Calculated properties

Calculations on orthorhombic SrSn (010) deposited on rhombohedral RbLuSe2 (10-14) with r2SCAN+rVV10 yield a shortest interatomic distance across the interface of 3.19 Å and an interface dipole potential step ΔV of -0.21 eV.